Computed values

Task: estimate the LAK on r2SCAN geometries result for a Ga atom (bonded to 4 O; to 5 O without the defect; 2.54 Å from the defect) at an O vacancy (charge +2; the missing O was bonded to 3 Ga and 1 Zn; nearest metals Ga at 1.9 Å, Zn at 2.4 Å, Ga at 2.4 Å, Ga at 2.5 Å and Ga at 3.2 Å) in amorphous Ga-Zn-O with Ga:Zn = 5:1 (remark: such values missed their lab check; a learned potential made the glass).
Answer: quadrupole interaction constant C_Q of the ⁷¹Ga nucleus 23.8 MHz

Q: What does r2SCAN-D4/SMD//B3LYP-D4 give for the Si–N scission of a water-solvated silicon nitride cluster (Si(NH2)2(OH)-NHSiH3) by HF in combination with the H3O⁺ cation (extra explicit H2O: 3, etchant: 1 mol/L, preassociated, mechanism: associative) (remark: this method missed its lab check)?
A: The reactant-complex free energy at 25 °C, referenced to the free reactants is -29.7 kJ mol⁻¹, the ΔG at 25 °C from the separated reactants to the first transition state (Si–F bond formation with hydrogen transfer) is -14.8 kJ mol⁻¹, the relative free energy ΔG of the adduct IM1 at 25 °C (separated reactants taken as zero) is -59.8 kJ mol⁻¹, the Gibbs energy ΔG of the 2nd intermediate (addition complex) relative to the infinitely separated reactants at 25 °C is -108.9 kJ mol⁻¹, the ΔG(TS3, Si–O formation) vs. separated reactants at 25 °C is -77.1 kJ mol⁻¹ and the relative Gibbs energy of intermediate 3 (adduct, 25 °C, separated reactants = 0) is -95.9 kJ mol⁻¹.

Q: What does PBEsol give for wurtzite AlN with 41.7% Lu on the cation sublattice (unstressed, one Al28Lu20N48 SQS, +P to −P along the lowest unconstrained path located, 48 f.u. switched) (remark: not checked against measurements)?
A: The polarisation switching barrier is 48.9 meV per formula unit.

Task: estimate the PBEsol + Boltzmann transport result for CsCl-structured RhAl(110) with 1 Cl adatom/cell (surface cell area 100 Å²) (remark: the same calculation in r2SCAN missed its lab check on pure metals; a wider cell would probably scatter more).
Answer: diffuse scattering fraction 1 - p (0 for specular scattering) 0.229, ⟨Δρ·d⟩ per surface, average over current directions, thick film 6.33 μΩ cm nm, resistivity increase due to surface scattering times film thickness, per surface, for thick films carrying current along [001] 6.35 μΩ cm nm, resistivity increase due to surface scattering times film thickness, per surface, for thick films carrying current along [1-10] 6.27 μΩ cm nm, diffuse-scattering cross-section of a single defect 12.7 Å² and added resistivity × thickness versus the clean surface, scaled to one defect per nm² 3.51 μΩ cm nm

Q: What does ωB97M-V//ωB97X-D3(BJ) give for the gas-phase dissociative ionization e⁻ + RuCp → Ru + Cp⁺ + 2 e⁻ (remark: not checked against measurements; an atom's spin-orbit lowering may be too small)?
A: The thermodynamic threshold (T = 0 K) is 11.64 eV.

Task: estimate the HSE06 on r2SCAN+rVV10 geometries result for a 5-layer stack of BN in Ab Bc Ab Bc Cb stacking (sites lettered from the bottom, anions in capitals) (remark: not checked against measurements).
Answer: calculated bandgap energy 5.54 eV

Task: estimate the r2SCAN+rVV10 result for WCl5 adsorbed on a full inhibitor layer of (dimethylamino)trimethylsilane (bound by SiMe3(NMe2) + H* → SiC3H9* + C2H7N; 2.7 per nm²) on a-Al2O3 with a surface OH coverage of 7.2 per nm² (in-plane cell area 1.11 nm²) (remark: not checked against measurements; one patch of a glass that a learned potential made; the slab has a lower form).
Answer: molecular ΔE_ads (negative for binding) -0.68 eV

Q: What does LAK on r2SCAN geometries give for SiGe (F-43m) with Bi replacing 0.926% of the Si atoms (2.2×10²⁰ cm⁻³) (ordered alloy supercell, periodic charge-neutral doping, pristine r2SCAN lattice constants, SOC not included) (remark: not checked against measurements)?
A: The E_F − E_C (rigid-band approximation, undoped host at the same electron concentration) is 0.103 eV and the density of states at E_F with the host bands unperturbed and E_F shifted to give the same electron concentration is 3.3e+21 per eV per cm³.

Q: What does harmonic transition-state theory on optB88-vdW//rev-vdW-DF2 give for isomerization of the cyclic adsorbate cyclo[C(CH2CH3)(O)CHCHCHCH]* to ring-opened CH3CH2C(O)CHCHCHCH* on Ru(0001) (remark: the same calculation in rev-vdW-DF2 missed its lab check on barriers)?
A: The log10 of the forward rate coefficient in s⁻¹ at 200 °C is 6.6, the log10 of the forward rate coefficient in s⁻¹ at 300 °C is 7.8, the log10 of the forward rate coefficient in s⁻¹ at 400 °C is 8.6 and the log₁₀ of the backward rate constant k_b (s⁻¹) at 300 °C is 2.0.

Q: What does one-shot HSE06 on r2SCAN+rVV10 orbitals and geometries give for a freestanding (010)-oriented Hf0.5Zr0.5O2 thin film 6 cation layers thick, cut from the ferroelectric orthorhombic Pca2_1 phase (unpassivated surfaces, +3% equibiaxial strain, polar direction c, Hf and Zr ordered in alternate layers) (remark: not checked against measurements; the k-mesh can miss a band edge)?
A: The IP (average of both sides) is 8.16 eV, the electron affinity averaged over both surfaces is 2.98 eV and the calculated bandgap energy (counting any surface states) is 5.17 eV.

Q: What does HSE06 (relaxed in HSE06) + transition-state theory with r2SCAN prefactors give for hydrogen interstitial in melt-quenched amorphous InGaZnO4 (3 K/ps) (mean value over samples) (remark: a learned potential made the glass; the activation energy is too high, to judge by measurements)?
A: The activation energy of the defect's diffusivity at charge +1, 100 to 400 °C is 1.23 eV.

Task: estimate the ωB97M-V//ωB97X-D3(BJ) result for the gas-phase reaction SiCl(CH3)3 + SiH(OSiH3)3 → SiH(CH3)3 + SiCl(OSiH3)3 (second reactant: a molecular model of a hydride; surface modeled: silica).
Answer: Eckart tunnelling correction κ for the highest-energy TS at 100 °C 1, Eckart tunnelling correction κ for the highest-energy TS at 200 °C 1, Eckart tunnelling correction κ for the highest-energy TS at 300 °C 1 and Eckart tunnelling correction κ for the highest-energy TS at 400 °C 1